DFT results

crystal, symmetry, case, theory, remark, result
magnesia (MgO), -, "vanadium replacing magnesium, overall spin moment 1 μB when the defect charge is +2, 2 μB when it is +1", DFT-r2SCAN, this method missed its lab check, E(2+/+) - E_VBM 1.36 eV; E_CBM - E(2+/+) 4.33 eV
interstitial Ta in OSG (SiCOH) (a quarter of bridging linkages CH2), -, "most stable site in each amorphous cell, cell-averaged", PBEsol on r²SCAN geometries, not checked against measurements; the glass is a bond-switching model, E(3+/2+) - E_VBM 0.34 eV; E(2+/+) - E_VBM 0.38 eV; E(+/0) - E_VBM 2.70 eV
bixbyite In2O3, Ia-3, "Ga on In's site next to a vacancy of In, on the In site with 6 O neighbours at a mean 2.18 Å and the In site with 6 O neighbours at a mean 2.19 Å, net spin 1 μB at charge -2 and 0 μB at charge -3, in a metastable form at charge -2", DFT-HSE06, one charge is never the lowest (negative U), E(2−/3−) - E_VBM 1.71 eV; E_CBM - E(2−/3−) 0.89 eV
zircon-type ZrSiO4, -, Cu(Zr) defect, DFT-HSE06, less sure for a partly filled d or f shell; the host's gap may be too narrow; this method missed its lab check, E(+/−) - E_VBM 1.06 eV; E_CBM - E(+/−) 5.40 eV; E(−/2−) - E_VBM 1.46 eV; E_CBM - E(−/2−) 5.00 eV; E(2−/3−) - E_VBM 4.95 eV; E_CBM - E(2−/3−) 1.51 eV
monoclinic HfO2, P21/c, "S on O's site next to Sn on Hf's site, in its lowest form at each charge", DFT-r2SCAN, its two charges lie on unlike sites or axes; not checked against measurements, "E(0/2−) - E_VBM 3.84 eV; d(ET − EV)/dp, 0/-2 level 33 meV/GPa; d(EC − ET)/dp, 0/-2 level -27 meV/GPa"
theta-aluminium oxide, "C2/m, no. 12", "Si(Al) defect, 4-fold O-coordinated Al site, mean distance 1.77 Å, total magnetic moment 0 μB for q = +1 and 1 μB for q = 0", DFT-r2SCAN, one charge is never the lowest (negative U); this method missed its lab check, E(+/0) - E_VBM 5.35 eV; E_CBM - E(+/0) 0.22 eV
beta-silicon nitride, -, "Hf(Si)-B(Si) complex, most favourable atomic arrangement for each defect charge", DFT-r2SCAN, not checked against measurements, "E(0/−) - E_VBM 0.42 eV; d(ET − EV)/dp, 0/-1 level 4 meV/GPa; d(EC − ET)/dp, 0/-1 level 11 meV/GPa"
4H-SiC, P63mc, "C on Si's site next to Ti on Si's site, in its lowest form at each charge", DFT-HSE06, not checked against measurements, "E(0/−) - E_VBM 2.82 eV; d(ET − EV)/dp, 0/-1 level 12 meV/GPa; d(EC − ET)/dp, 0/-1 level -10 meV/GPa"